DFT results

With r²SCAN, we obtain for TaNb4W3 (Pmna) a mean interband ε2 from 800 to 2500 nm of 21.
Calculations on SrZrTeO<sub>6</sub> (P-31c) with HSE yield a calculated least direct gap of 4.94 eV, a calculated band gap with spin-orbit coupling of 4.81 eV and a calculated least direct gap with spin-orbit coupling of 4.93 eV.
With r2SCAN shifted to the HSE06 gap, we obtain for Sr3Sc2TeO9 (P-3m1) an onset of direct absorption at 1 per μm of 5.47 eV, a calculated onset above band gap of 0.39 eV, an onset of direct absorption at 10 per μm of 6.09 eV, a direct absorption at 589 nm of 0.00 per μm and an efficiency of an ideal solar cell 0.5 μm thick by direct absorption of 0.0 %.
Calculations on Sr<sub>4</sub>NiRh<sub>3</sub>O<sub>12</sub> (Im-3m) with r2SCAN+U yield an interband ε2 (3 eV) of 2.9 and an interband ε2 (5 eV) of 4.9.